Calculated properties

- GeSi2O6 in C2: SevenNet-l3i5 (machine-learned potential) volume 14 Å³ per atom
- Bi2Te3, sheet: PBE+D4 calculated band gap 1.1 eV
- Li2CoCl4 (lithium cobalt chloride) in Cmmm, ε = +1.6% along [100], all other strain components zero: PET-OMat-S (machine-learned potential) (remark: without LO-TO splitting) highest zone-center phonon frequency 321 cm⁻¹
- CoNiCu2 intermetallic in P3m1, (0001) biaxial strain, ε = -0.8%: EAM (force field) energy relative to the unstrained cell 1.561 meV/atom, mean in-plane stress, positive in tension -2.778 GPa
- B2 RuAl in Pm-3m, (001) biaxial strain, ε = +1.2%: GGA-PBE density of states within about 0.2 eV of the Fermi level 0.821 states/eV per atom, mean Fermi velocity 5.400 10⁵ m/s, energy relative to the unstrained cell 3.961 meV/atom, mean in-plane stress, positive in tension 3.780 GPa
- rhombohedral BiFeO3, +2% uniaxial deformation along [0001]: MACE-MPA-0 (machine-learned potential) energy relative to the unstrained cell 1.920 meV/atom, uniaxial stress, positive in tension 2.406 GPa
- Al2B3N3P2 in Cm, under 20 GPa: GGA-PBE volume 9 Å³ per atom
- SnCuO2 (tin copper oxide), freestanding sheet, uniaxially strained in-plane by +1.2%, normal to a shortest lattice vector: PBE+D3(BJ) uniaxial stress, positive in tension 0.646 N/m
- Ti3Mo5CN7 in Cm, (010) biaxial strain, ε = +2.4%: GGA-PBE lattice constant a 10.17 Å, lattice constant b 5.654 Å, lattice constant c 5.753 Å, density 7.363 g/cm³, mean distance to the nearest neighbour 2.175 Å, shortest distance from Ti to its first shell of neighbours 2.143 Å
- defect chalcopyrite ZnGa2Se4 in I-4, +2% biaxial strain in the (001) plane: DFT-LDA volume 23 Å³ per atom
- Cd3SeTe2 in P3m1: PET-OMAD-S (machine-learned potential) shear modulus (Hill average) 14.18 GPa, Young's modulus (Hill average) 38.37 GPa, elastic constant C11 66.92 GPa, elastic constant C12 33.64 GPa, elastic constant C13 29.99 GPa, elastic constant C33 69.90 GPa
- LiNaClBr in R3m, (0001) biaxial strain, ε = +1.5%: GGA-PBE lowest optical phonon at the zone centre (negative if imaginary) 71.63 cm⁻¹, mean electronic relative permittivity 2.873
- V6CN2 in P312: SevenNet-0 (machine-learned potential) shear modulus (Hill average) 73.20 GPa, Young's modulus (Hill average) 198.9 GPa, elastic constant C11 318.6 GPa, elastic constant C12 181.8 GPa, elastic constant C13 196.9 GPa, elastic constant C33 317.2 GPa
- PbTiO3 (lead titanium oxide) in P4mm, (100) biaxial strain, ε = +2.4%: HSE calculated band gap 2.8 eV
- GaAl2As3 (gallium aluminum arsenide) in I-4m2, +1% uniaxial deformation along [001]: TASK hole mass (harmonic mean over directions) 0.251 m_e
- AgCu3O2 (silver copper oxide) in Cmce, (001) biaxial strain, ε = +1%: DFT-LDA (remark: doubtful) mean in-plane stress, positive in tension 0.521 GPa
- Sc2InAlN4 (scandium indium aluminum nitride) in Cmmm: GGA-PBE bulk modulus 193 GPa
- InCr2FeO4Br4, freestanding sheet, keeping the InCr2FeO4Cl4 lattice: GGA-PBE work function 5.6 eV
- AuInSn3 intermetallic in Cc: DFT-LDA density of states within about 0.2 eV of the Fermi level 0.432 states/eV per atom
- AuCrTe2 (gold chromium telluride) in P-3m1: LDA (VWN) net magnetic moment 0.0 μB per atom
- willemite-II Si3N4, ε = +3% along [001], all other strain components zero: GFN1-xTB (tight binding) mean electron effective mass 0.77 electron masses [observed: Si3N4 (amorphous): electron mass = 0.5 m_e (film, approximate value)]
- hexagonal-diamond Ge in P63/mmc, +1.5% biaxial strain in the (0001) plane: Tersoff (force field) lowest optical phonon at the zone centre (negative if imaginary) 107.4 cm⁻¹
- α-Zr in P63/mmc, applied [0001]–[1-100] shear of +1.12%: GGA-PBEsol lowest optical phonon at the zone centre (negative if imaginary) 63.35 cm⁻¹
- InScAl2N4 in P-42m: DFT-LDA volume 12 Å³ per atom